{"formula": "gallium nitride (GaN)", "case": "pair made of a scandium-for-gallium substitution and a missing nitrogen atom, charge -1, spin 1, about Cs symmetry, nucleus: Sc with 3 N at 2.11 to 2.13 Å, part of the defect and with the most spin", "xc": "r²SCAN on HSE06 geometries", "remark": "not checked against measurements; the ground state is unsure; the sign means little, as η is near 1", "⁴⁵Sc quadrupolar coupling constant CQ [MHz]": -9.36}
{"formula": "4H-silicon carbide", "sg": "P63mc", "case": "pair made of a scandium-for-silicon substitution and a missing carbon atom, 4H polytype, charge 0, spin 1/2, on the hexagonal site of C and the quasi-cubic site of Si, about Cs symmetry, nucleus: Sc with 4 C at 2.13 to 2.91 Å, part of the defect, 2.84 Å from the atom with the most spin", "xc": "DD-PBE0 on HSE06 geometries", "remark": "not checked against measurements", "⁴⁵Sc quadrupolar coupling constant CQ [MHz]": -6.72}
{"formula": "wurtzite AlN", "sg": "P63mc", "case": "Sc on Al's site next to a vacancy of N, charge -2, spin 1/2, about C1 symmetry, nucleus: Sc with 3 N at 2.13 to 2.18 Å, part of the defect and with the most spin", "xc": "hybrid DFT (HSE06)", "remark": "not checked against measurements; the sign means little, as η is near 1", "⁴⁵Sc quadrupolar coupling constant CQ [MHz]": -10.0, "asymmetry parameter η": 0.98}
{"formula": "monoclinic hafnia", "case": "pair made of a scandium-for-hafnium substitution and a scandium-for-hafnium substitution, charge -1, spin 1/2, about C1 symmetry, nucleus: Sc with 7 O at 2.06 to 2.33 Å, part of the defect, 2.17 Å from the atom with the most spin", "xc": "r²SCAN on HSE06 geometries", "remark": "not checked against measurements; this charge is never the stable one", "⁴⁵Sc quadrupolar coupling constant CQ [MHz]": -10.5}